Calculated properties

crystal, space group, theory, remark, result
MnAl3PS4, P3m1, r²SCAN+rVV10, -, "stabilization energy of the most stable spin configuration found, collinear or not, relative to the trial's own configuration 22.6 meV per magnetic atom; stabilisation energy of non-collinear magnetic order at fixed crystal structure 27.1 meV per magnetic atom; spin-spin angle θij of the nearest noncollinear pair 120 degrees; E(lowest collinear) − E(noncollinear) 22.6 meV per magnetic atom; E(lowest coplanar or collinear) − E(noncoplanar) 0.0 meV per magnetic atom; EFM − E_min (minimum over collinear and non-collinear orders) 210 meV per magnetic atom"
Fe4S3, R3c, r²SCAN+rVV10, -, magnetic moment 0.00 Bohr magnetons per atom
LaYb2N3, P4mm, DFT (r2SCAN), -, density 9.44 g cm⁻³; energy above the convex hull of competing phases 70 meV/atom; atomization energy per atom 5.21 eV atom⁻¹; electronic DOS g(EF) 0.46 per eV per atom
tetragonal diiron arsenide, -, OFR2, -, density 7.93 g cm⁻³; electronic DOS g(EF) 0.71 per eV per atom
MnRu2O6, P-31m, hybrid DFT (HSE06), the magnetic order is undecided, largest atomic magnetic moment 4.04 Bohr magnetons; net magnetization 0.12 T; ferromagnetic stabilization energy relative to the lowest competing magnetic order -209 meV per magnetic atom
GeSiN2S, P-1, r²SCAN+rVV10, -, density 3.59 g cm⁻³; energy above the convex hull of competing phases 61 meV/atom; atomization energy per atom 5.05 eV atom⁻¹
ZnGa4As4S, R3m, hybrid DFT (HSE06), -, calculated minimum vertical gap between the valence and conduction bands 1.35 eV; density 5.00 g cm⁻³; energy above the convex hull of competing phases 21 meV/atom
ScZrMnB6, Pbam, DFT (r2SCAN), -, magnetic moment 0.00 Bohr magnetons per atom